Computed values

CrCu2FeS4 (I-42m, No. 121) by DFT (r2SCAN) => maximum on-site magnetic moment 3.39 μ_B, saturation magnetization 0.16 T, magnitude of the spin polarization at the Fermi level 100 %, energy of the lowest non-ferromagnetic order relative to the ferromagnetic state -124 meV per magnetic atom
NaAg2MoF6 (Fm-3m) by r2SCAN+U (remark: the magnetic order is undecided) => maximum on-site magnetic moment 1.71 μ_B, saturation magnetization 0.24 T, energy of the lowest non-ferromagnetic order relative to the ferromagnetic state 0.0 meV per magnetic atom
quaternary Heusler AlCoFeTa by DFT (r2SCAN) => maximum on-site magnetic moment 1.37 μ_B, saturation magnetization 0.00 T, magnitude of the spin polarization at the Fermi level 0.0 %, energy of the lowest non-ferromagnetic order relative to the ferromagnetic state -72 meV per magnetic atom
FeCl3 (R-3) by PBE+U => maximum on-site magnetic moment 3.96 μ_B, saturation magnetization 0.00 T, energy of the lowest non-ferromagnetic order relative to the ferromagnetic state -5 meV per magnetic atom [observed: FeCl3 (rhombohedral): ordered moment 4.3 μB (for Fe, neutron diffraction)]
Ge3La5 (C2/m, No. 12) by r2SCAN+rVV10 => maximum on-site magnetic moment 0.09 μ_B, saturation magnetization 0.00 T, magnitude of the spin polarization at the Fermi level 0.0 %, energy of the lowest non-ferromagnetic order relative to the ferromagnetic state -9 meV per magnetic atom
CaN4U2 (R-3m, No. 166) by DFT (r2SCAN) => maximum on-site magnetic moment 0.89 μ_B, saturation magnetization 0.00 T, energy of the lowest non-ferromagnetic order relative to the ferromagnetic state -7 meV per magnetic atom
Co2F6K (P21/m, No. 11) by r2SCAN+U => maximum on-site magnetic moment 3.06 μ_B, saturation magnetization 0.09 T, energy of the lowest non-ferromagnetic order relative to the ferromagnetic state -105 meV per magnetic atom
CdMn3O4 (P63mc, No. 186) by r2SCAN+U => maximum on-site magnetic moment 4.04 μ_B, saturation magnetization 0.00 T, energy of the lowest non-ferromagnetic order relative to the ferromagnetic state -80 meV per magnetic atom